Cd4SSe2Te(100) surface [No. 121], 15.3 Å slab | DFT (PBEsol) (remark: doubtful: the cell's symmetry or starting geometry may have kept it from a lower structure) | ionization energy: 4.85 eV
ZnBa2O3 [No. 15], phosphorus substitutional on oxygen (site 3 of 4), site fraction 1/12 | DFT (PBEsol) | calculated widest gap near the Fermi level: 1.825 eV | calculated gap between filled and empty levels: 0.000 eV
Ga2NiSc(001) surface [No. 63], 12.8 Å slab | r2SCAN meta-GGA | mean distance to the nearest neighbour: 2.486 Å | distance between the film's outermost nuclei: 11.98 Å | shortest distance between two atoms: 2.384 Å
BiLuBa2O6 [No. 12], neutral oxygen vacancy (4-fold site), 30 atoms per supercell, pure elements as reference | HSE06 hybrid DFT (remark: doubtful: it includes the strain energy of another functional's geometry) | defect formation energy: 2.50 eV